First-principles data

Task: estimate the r²SCAN+rVV10 result for Ca2In (P-62m) (remark: doubtful).
Answer: density of states within about 0.2 eV of the Fermi energy 0.485 states/eV per atom

Task: estimate the HLE17 result for tetragonal Mn₅Pt₄Au (P4/mmm, no. 123) (remark: not the ground state).
Answer: density of states within about 0.2 eV of the Fermi energy 0.419 states/eV per atom and highest spin magnetic moment among all atomic sites 4.290 μB